Calculated properties

Q: What does r²SCAN+rVV10 give for monoclinic Hf0.5Zr0.5O2 of space group P21/c doped with La (6.25% of cation sites) and Gd (6.25% of cation sites), compensated by vacancies on 3.12% of O sites (fully relaxed Hf14Zr14La2Gd2O62 supercell, one special quasi-random structure)?
A: The effective coordination number of La is 6.4, the mean bond length of La is 2.402 Å, the effective coordination number of Hf is 6.5, the mean bond length of Hf is 2.124 Å, the effective coordination number of Zr is 6.4 and the mean bond length of Zr is 2.136 Å.

Task: estimate the r²SCAN+rVV10 result for Ruddlesden-Popper-type Sr5Ti4O13 in which Sr is partly replaced by La and Na (1 and 1, respectively, per 2 formula units) (space group P1, fully optimized lattice, most stable atomic arrangement found) (remark: not checked against measurements).
Answer: effective coordination number of La 10.5, largest displacement of La from its ideal site 0.04 Å, mean bond length of Na 2.672 Å, shortest bond of Na 2.498 Å, effective coordination number of Na 8.7 and largest displacement of Na from its ideal site 0.04 Å